First-principles data

- GeSe₂ glass, one Kr atom, at the limiting aperture of a single model cell, centered 2 Å from the closest atom of the undeformed glass, with a nearest contact of 3.25 Å from diffusant Kr to network Se: r2SCAN+rVV10 (remark: not checked against measurements; a learned potential made the glass; one of the path's saddles is unconfirmed, so the barrier may be too low) barrier to permeation (highest point of the easiest path through the glass, relative to the free gas) 0.93 eV, barrier to diffusion (highest point of the easiest path through the glass, relative to the lowest site) 1.09 eV, zero-point correction to the barrier to permeation 0.01 eV
- amorphous Hf2Si2O5N2, one triplet O2 molecule, at one cell's bottleneck, in a ring of 6 Si, 4 N and 2 O atoms, centred 2.14 Å from the nearest atom of the undisturbed glass, closest contact O to O 2.30 Å: rev-vdW-DF2 on r2SCAN+rVV10 geometries (remark: not checked against measurements; a learned potential made the glass; the search can miss sites where the gas takes an electron or reacts; for the intact gas, which may also react with the glass) barrier to permeation (highest point of the easiest path through the glass, relative to the free gas) 1.92 eV, barrier to diffusion (highest point of the easiest path through the glass, relative to the lowest site) 1.73 eV
- amorphous TiSi2O6, one Xe atom: rev-vdW-DF2 on r2SCAN+rVV10 geometries (remark: not checked against measurements; a learned potential made the glass) barrier to permeation (highest point of the easiest path through the glass, relative to the free gas, median over 5 cells) 2.71 eV
- As₂Se₃ glass, one HF molecule, at the limiting aperture of a single model cell, centered 2.54 Å from the closest atom of the undeformed glass, with a nearest contact of 2.44 Å from diffusant H to network Se: r2SCAN+rVV10 (remark: not checked against measurements; a learned potential made the glass) barrier to permeation (highest point of the easiest path through the glass, relative to the free gas) 0.05 eV, barrier to diffusion (highest point of the easiest path through the glass, relative to the lowest site) 0.62 eV, zero-point correction to the barrier to permeation 0.02 eV
- Y₂Si₂O₇ glass, one N2 molecule: r2SCAN on r2SCAN+rVV10 geometries (remark: not checked against measurements; a learned potential made the glass; in some cells a lower path may be missing) barrier to permeation (highest point of the easiest path through the glass, relative to the free gas, median over 5 cells) 3.56 eV, barrier to diffusion (highest point of the easiest path through the glass, relative to the lowest site, median over 5 cells) 2.74 eV
- normal-density amorphous SiO₂ generated by bond switching, one Cl2 molecule, at one cell's bottleneck, in a ring of 8 Si and 8 O atoms, centred 2.34 Å from the nearest atom of the undisturbed glass, closest contact Cl to O 2.75 Å: r2SCAN on r2SCAN+rVV10 geometries (remark: not checked against measurements; the glass is a bond-switching model) barrier to permeation (highest point of the easiest path through the glass, relative to the free gas) 1.05 eV, barrier to diffusion (highest point of the easiest path through the glass, relative to the lowest site) 1.12 eV